First-principles data

Q: What does rev-vdW-DF2 give for an ordered monolayer of the amine C8H19N (R-NH2 → RNH2*, R = octyl) on unmodified rhodium (111) (Γ = 5.36 molecules nm⁻², 1/cell) (remark: this kind of calculation missed its lab check; such tilts were far too large)?
A: The tilt angle of the tails relative to the surface normal is 6 °.

Q: What does HSE06 on r2SCAN geometries give for an O atom (bonded to 2 In and 1 Ga; 2.68 Å from the defect) at interstitial H (charge -1; as H on metal; nearest metals Zn at 1.6 Å, In at 2.0 Å, In at 2.7 Å, Ga at 3.1 Å and In at 3.4 Å) in amorphous In-Ga-Zn oxide (In:Ga:Zn = 3:1:1) (remark: such values missed their lab check; a learned potential made the glass; usually not the lowest form at this charge)?
A: The ¹⁷O quadrupole coupling constant (C_Q) is 3.36 MHz.

Q: What does r2SCAN+rVV10 give for the band of the C-H stretch of CH3 bonded to N (mixed with the antisymmetric C-H stretch of CH3 bonded to N; the higher in wavenumber of 2 such; one mode per cell) at the reacting site after the step La-O-H* + Hf(NMe2)4 → La-O-Hf(NMe2)3* + HNMe2 (earlier: LaCp3 binds at O-H and loses Cp as CpH, then H2O replaces the grafted group's Cp with OH, releasing CpH (twice)) on OH-terminated α-cristobalite SiO2(101) with 4.9 single Si-OH groups per nm² (in-plane cell area of 1.6 nm²) (remark: such values missed their lab check in r2SCAN+rVV10; other bonds also changed, which the equation doesn't show; the product may have lower forms)?
A: The harmonic vibrational wavenumber ν̃ is 2960 cm^-1, the band position with Morse anharmonic correction is 2821 cm^-1 and the harmonic wavenumber after deuteration (H → D) is 2180 cm^-1.

Q: What does HSE06 on r2SCAN geometries give for an O atom (bonded to 4 In; 2.69 Å from the defect) at an O vacancy holding one H (charge +1; as H on metal; the missing O was bonded to 4 In; nearest metals In at 2.1 Å, In at 2.1 Å, In at 2.4 Å, In at 2.5 Å and In at 3.5 Å) in amorphous In2O3 (remark: such values missed their lab check; a learned potential made the glass)?
A: The ¹⁷O quadrupole coupling constant (C_Q) is -1.92 MHz.